{"compound": "Sn2In2Mg7Cs4Sb12", "space_group": "P23", "method": "r2SCAN+rVV10", "E_form [eV/atom]": -0.41}
{"compound": "Ta2Ti4O13", "space_group": "C2/c", "method": "r2SCANh", "E_form [eV/atom]": -3.24}
{"compound": "V2TiAl2O10", "space_group": "P-1", "method": "r2SCAN+U", "E_form [eV/atom]": -2.83}
{"compound": "Al3Se4", "space_group": "R-3m", "method": "r2SCAN+rVV10", "E_form [eV/atom]": -0.83}